Computed values

We ran r2SCAN on Al2Sr (space group P4/nmm) and found that its Al 3p PDOS per atom integrated over occupied states is 2.5 and its occupied Al 3p band center relative to the Fermi level is -2.67 eV.
We ran r2SCAN on GaIn3Sn2 (space group Cmmm) and found that its In 5s PDOS per atom integrated over occupied states is 1.3, its occupied In 5s band center relative to the Fermi level is -4.78 eV, its In 5p PDOS per atom integrated over occupied states is 1.7, its occupied In 5p band center relative to the Fermi level is -3.66 eV, its Ga 4s PDOS per atom integrated over occupied states is 1.3 and its occupied Ga 4s band center relative to the Fermi level is -5.58 eV.
We ran r2SCAN on Cu2GaLaP (space group I4mm) and found that its Ga 4s PDOS per atom integrated over occupied states is 1.2, its occupied Ga 4s band center relative to the Fermi level is -6.84 eV, its Ga 4p PDOS per atom integrated over occupied states is 2.4, its occupied Ga 4p band center relative to the Fermi level is -2.85 eV, its P 3p PDOS per atom integrated over occupied states is 3.8 and its occupied P 3p band center relative to the Fermi level is -4.07 eV.
We ran r2SCAN on HLaMgSi (space group P4/nmm) and found that its H 1s PDOS per atom integrated over occupied states is 1.1 and its occupied H 1s band center relative to the Fermi level is -4.62 eV.
When GeRhV (space group P4/nmm) is calculated with r2SCAN, the Ge 4p PDOS per atom integrated over occupied states is 2.9 and the occupied Ge 4p band center relative to the Fermi level is -4.30 eV.
When Ca2SnSr (space group Cmcm) is calculated with r2SCAN, the Sn 5s PDOS per atom integrated over occupied states is 1.8, the occupied Sn 5s band center relative to the Fermi level is -7.09 eV, the Sn 5p PDOS per atom integrated over occupied states is 4.5 and the occupied Sn 5p band center relative to the Fermi level is -1.62 eV.
We ran r2SCAN on Ba4O10Rh3 (space group P2_1/c) and found that its Ba 5p PDOS per atom integrated over occupied states is 5.9, its occupied Ba 5p band center relative to the Fermi level is -11.79 eV, its Rh 4d PDOS per atom integrated over occupied states is 7.0, its occupied Rh 4d band center relative to the Fermi level is -3.64 eV, its O 2p PDOS per atom integrated over occupied states is 5.0 and its occupied O 2p band center relative to the Fermi level is -3.34 eV.
We ran r2SCAN on Fe4Ge (space group P-1) and found that its Fe 3d PDOS per atom integrated over occupied states is 6.8, its occupied Fe 3d band center relative to the Fermi level is -2.68 eV, its Ge 4s PDOS per atom integrated over occupied states is 1.5, its occupied Ge 4s band center relative to the Fermi level is -9.94 eV, its Ge 4p PDOS per atom integrated over occupied states is 3.3 and its occupied Ge 4p band center relative to the Fermi level is -4.61 eV.
When CuPdRhV (space group P4mm) is calculated with r2SCAN, the Cu 3d PDOS per atom integrated over occupied states is 9.7 and the occupied Cu 3d band center relative to the Fermi level is -2.62 eV.
We ran r2SCAN+rVV10 on Au3BrCs6H2 (space group C2/m) and found that its Br 4p PDOS per atom integrated over occupied states is 5.8 and its occupied Br 4p band center relative to the valence band maximum is -2.27 eV.
When Ca3Ga3Ge2Mn (space group P-62m) is calculated with r2SCAN, the Ge 4s PDOS per atom integrated over occupied states is 1.5, the occupied Ge 4s band center relative to the Fermi level is -8.17 eV, the Ge 4p PDOS per atom integrated over occupied states is 3.5 and the occupied Ge 4p band center relative to the Fermi level is -2.04 eV.
When N3PTi (space group Amm2) is calculated with r2SCAN, the Ti 3d PDOS per atom integrated over occupied states is 2.2, the occupied Ti 3d band center relative to the valence band maximum is -3.62 eV, the P 3p PDOS per atom integrated over occupied states is 1.3, the occupied P 3p band center relative to the valence band maximum is -6.46 eV, the N 2p PDOS per atom integrated over occupied states is 4.3 and the occupied N 2p band center relative to the valence band maximum is -3.69 eV.